Simulation summary

DFT-r2SCAN run on Sc5SiS4 in I4/m, (110) surface, 11.6 Å film finished: surface formation energy = 0.93 J m-2